First-principles data

wurtzite CdSe (space group P63mc), interstitial Cl, in the growth that favours it most, with chemical potentials relative to the elements of -1.42 eV for Cl
functional: r²SCAN+rVV10 with HSE06 band edges
remark: a lower state may be missing; the guest may have taken a host atom's site; not checked against measurements
formation energy with Fermi level at valence band top (charge +1): 0.94 eV
formation energy with Fermi level in mid gap: 1.73 eV

the reaction BH2I* → BH2* + I* on Mo(321)
functional: harmonic transition-state theory on r²SCAN+rVV10//rev-vdW-DF2
remark: the same calculation in rev-vdW-DF2 missed its lab check on barriers; no saddle was found on the path
log10 of the backward rate constant in s⁻¹ (300 °C, per site at unit coverages): -0.6
log10 of the reaction probability per collision from the gas (300 °C): 0.0

HI on an a-SiO₂ surface with an OH density of 4.1 nm⁻², 0.69 intact molecules per nm²
functional: r²SCAN+rVV10
remark: one small patch, and a learned potential made the glass; the surface is metastable, as it has a lower form
net Bader charge on the adsorbate: 0.03 e
vacuum level shift on adsorption: 0.04 eV

amorphous InGaZnO4, O atom (bonded to 3 In and 1 Zn; 2.70 Å from the defect) at an O vacancy (charge +2; the missing O was bonded to 3 In and 1 Zn; nearest metals In at 2.2 Å, In at 2.4 Å, Zn at 2.5 Å, In at 2.5 Å and Zn at 3.1 Å)
functional: HSE06 on r²SCAN geometries
remark: such values missed their lab check; a learned potential made the glass
quadrupole coupling C_Q of ¹⁷O: 0.71 MHz

free pair of neutral sulfur and selenium atoms, lowest state identified, atoms colliding head-on, vs. initial relative kinetic energy
functional: scalar-relativistic r²SCAN
remark: not checked against measurements
distance of closest approach (at 1 eV): 1.598 Å
distance of closest approach (at 3 eV): 1.546 Å
distance of closest approach (at 10 eV): 1.427 Å
distance of closest approach (at 30 eV): 1.249 Å
distance of closest approach (at 100 eV): 0.989 Å
distance of closest approach (at 300 eV): 0.733 Å

reaction Ti(N(CH3)2)2(NH2)* + H* → Ti(N(CH3)2)(NH2)* + HN(CH3)2* on N/Ti-terminated TiN(100)
functional: optB88-vdW//rev-vdW-DF2
remark: the same calculation in rev-vdW-DF2 missed its lab check; the saddle is only one stage's, and another may be higher; DFT didn't follow the whole path
activation barrier from the separately adsorbed reactants: 1.43 eV

Cl atom transfer from adsorbed RuCl(CO) to the Al-terminated RuAl(100) surface, leaving Ru(CO)*
functional: RPBE//rev-vdW-DF2
activation barrier from the adsorbed reactant: 0.27 eV

dissociative electron attachment to gas-phase ZnCl(OAc) forming OAc⁻ and ZnCl
functional: B2GP-PLYP-D3(BJ)//ωB97X-D3(BJ)
remark: not checked against measurements
thermochemical threshold energy at 0 K: 1.16 eV

wurtzite aluminium nitride, N vacancy, q = +3, defect density 1×10²⁰ cm⁻³, without phonon-carrier scattering
functional: r²SCAN + T-matrix and Boltzmann transport
remark: this method missed its lab check on dopants that give free carriers; the defect's scattering is probably a little low; a lower structure may have been missed; this charge state may not be the stable one
lattice thermal conductivity at 300 K (perpendicular to c): 143 W/(m K)
lattice thermal conductivity at 300 K (along c): 136 W/(m K)

bare W(110), surface W atom (bonded to 10 W, and to 2 C of the adsorbate; 0.1 Å above the adsorbate-free surface's top heavy atom; one of 2 alike) beside intact adsorbed benzene, coverage 0.88 per nm²
functional: r²SCAN on r²SCAN+rVV10 geometries
Bader charge of W (ground state): 0.32 e
Bader charge of W (with the core hole, counting its charge): -0.28 e

Cl atom loss on electron ionization of gaseous Ti(SiH₃)Cl₃ leaving a rearranged Ti(SiH₃)Cl₂⁺ cation and 2 free electrons
functional: CCSD(T)//ωB97X-D3(BJ)
remark: not checked against measurements; a large triples correction
thermochemical threshold energy at 0 K: 12.33 eV

rupture of the silicon–oxygen bond of the low-k organosilicate model compound Si(CH₃)(OH)₂-OH by the HF₂⁻ anion in an aqueous medium, extra explicit waters: 3, etchant: 1 M, mechanism: associative, path: alternative to the lowest found
functional: r²SCAN-D4/SMD//B3LYP-D4
remark: this method missed its lab check
Gibbs energy barrier at 25 °C (largest rise from the reactants or any minimum reached first): 62.0 kJ/mol

the gas-phase dissociative electron attachment e⁻ + CoCl2Br → CoCl2 + Br⁻
functional: CCSD(T)//ωB97X-D3(BJ)
remark: not checked against measurements; some of this molecule's thresholds have a large triples correction
thermochemical threshold energy at 0 K: -1.99 eV

non-crystalline Si₃N₄ with 4.3 surface NH₂ and 4.3 surface NH per square nanometer, RuO4 adsorbed on a full inhibitor layer of butylamine (bound by BuNH2 → C4H11N*; 1.7 per nm²), less one molecule per cell,, 10 Pa gas pressure, 1.16 nm² cell
functional: transition-state theory on optB88-vdW//r²SCAN+rVV10
remark: not checked against measurements; a better pose may have been missed; one patch of a glass that a learned potential made; the adsorbed precursor is ionized, so this holds only at about one per cell; the slab has a lower form; with estimated vibrations
log10 of the equilibrium fractional coverage by the intact molecule, ignoring reactions (250 °C): -2.4

polar orthorhombic hafnium(IV) oxide (space group Pca2₁, no. 29), Crᵢ defect, chemical potentials referenced to the elemental phases
functional: HSE06
remark: a lower state may be missing; a hybrid suits this metal reservoir poorly; not checked against measurements
formation energy with Fermi level in mid gap: 2.10 eV
most stable charge with Fermi level in mid gap: 3 e
formation energy with Fermi level at valence band top (charge +4): -7.75 eV
formation energy with Fermi level at valence band top (charge +3): -7.01 eV
formation energy with Fermi level at valence band top (charge +2): -3.35 eV
formation energy with Fermi level at valence band top (charge +1): 0.73 eV

O-covered Ir(111) (0.25 ML, fcc sites, 2×2), C atom (bonded to 2 H and 2 C; one of 2 alike) of intact adsorbed (1,3-cyclohexadiene)(methylcyclopentadienyl)iridium, θ = 0.98 nm⁻²
functional: r²SCAN ΔSCF on r²SCAN+rVV10 geometries
remark: not checked against measurements; the hole is probably overscreened in this small cell
core-level C 1s binding-energy shift (relative to C bonded to 2 H and 2 C in gaseous Ir(MeCp)(chd), after adding the adsorbate-free surface's work function): 0.31 eV
final-state (screening) part of the C 1s shift (relative to C bonded to 2 H and 2 C in gaseous Ir(MeCp)(chd), after adding the adsorbate-free surface's work function): -1.53 eV

Si (001) (2×1 phase, H-capped elsewhere), band of the rock of CH3 bonded to Ge (2 modes per cell) at the reacting site after the step SiH3CH3(g) → SiH3* + CH3* (at the two atoms of one dimer (bare Ge and bare Ge)), 2.4 nm² per periodic cell
functional: PBEsol
remark: not checked against measurements; the product may have lower forms; rough, from few k-points
infrared intensity (per cell, summed over both in-plane directions): 360 km/mol

hydroxylated monoclinic ZrO2(-111), with 4.5 bridging OH per nm², reaction O-H* + Hf(NMe2)4 → O-Hf(NMe2)3* + HNMe2 (Hf(NMe2)4 = tetrakis(dimethylamido)hafnium) at a full inhibitor layer of butanal (bound by butanal + H* → C4H9O*; 3.0 per nm²), less one molecule per cell,, 1.33 nm² cell, gas at 10 Pa
functional: transition-state theory on optB88-vdW//r²SCAN+rVV10
remark: not checked against measurements; an unconfirmed saddle; with estimated vibrations
Arrhenius activation energy of the reaction from the adsorbed state (250 °C): 0.50 eV
log10 of the rate constant of the reaction from the adsorbed state in s⁻¹ (250 °C): 8.3
log10 of the reverse rate constant in s⁻¹ (250 °C): 9.4
log10 of the reaction probability per collision (250 °C): 0.0

amorphous Ga2O3, Ga atom (bonded to 4 O at 1.87 to 1.91 Å), defect-free, quenched sample 3
functional: HSE06 on r²SCAN geometries
remark: such values missed their lab check; a learned potential made the glass
quadrupole coupling C_Q of ⁷¹Ga: 13.1 MHz

hydrogenated amorphous silicon carbide (SiC:H) with 42% H (modelled as Si40C44H60), reaction Si-H + H2 → Si-H + H2 of one molecule with one Si-H bond, at one 1.48 Å bond picked as typical, with the attacked Si bonded to H at 1.48, C at 1.84, C at 1.88 and C at 1.95 Å, and the leaving H to 1 Si
functional: PBE0-D3(BJ) on r²SCAN+rVV10 geometries
remark: the glass is a bond-switching model
theoretical gap of the cell at Γ (before the molecule comes): 4.57 eV
theoretical gap of the cell at Γ (with the molecule beside it, before it reacts): 4.55 eV
theoretical gap of the cell at Γ (at the transition state): 4.38 eV
theoretical gap of the cell at Γ (in the product): 4.57 eV

zinc blende SiGe, Cu_Si defect, an ordered alloy, charge 0, spin 1/2, about Cs symmetry, nucleus: Si with 4 Ge at 2.40 to 2.41 Å, 2.4 Å from the atom with the most spin
functional: PBEsol on HSE06 geometries
remark: not the lowest state that a search found; not HSE06's ground state; probably depends on the cell's size; a mean over unlike nuclei or directions; sensitive to the k-mesh
net spin on the atom (in its Voronoi cell): 0.031 electrons

Ru(0001) with one fcc-bound H atom per top-layer Ru atom, C atom (in C2H5O; bonded to 3 H and C) of reacted MeCHO (turned into C2H5O (with H from the slab, on Ru)), θ = 0.99 nm⁻²
functional: r²SCAN on r²SCAN+rVV10 geometries
remark: other products may be lower
Bader charge of C (ground state): 0.00 e

native cobalt oxide, modelled as wurtzite CoO(0001) with 5.7 bridging OH/nm², reaction HfCp(OMe)3 → Hf(C5H5)(OMe)2* + OMe* (HfCp(OMe)3 = (cyclopentadienyl)trimethoxohafnium), in-plane cell area 1.40 nm²
functional: optB88-vdW//r²SCAN+rVV10
remark: r2SCAN+rVV10 missed its lab check on barriers; other bonds change too; the saddle may be that of another motion; this method nearly closes the oxide's gap
transition-state energy (relative to the separated reactants): -1.92 eV

Mg_Zn at the 180° (112̄0) domain wall in wurtzite ZnO, armchair domain wall, defect charge 0, wall area per defect 116 Å², moving as a flat plane
functional: LDA on r²SCAN+rVV10 geometries
remark: not checked against measurements
barrier for the wall to step through the defect (easier direction): 1.041 eV
barrier for the wall to step through the defect (harder direction): 1.041 eV
highest overall climb for the wall to pass the defect (easier direction): 1.052 eV
highest overall climb for the wall to pass the defect (harder direction): 1.052 eV
barrier for the same area of wall without the defect: 1.039 eV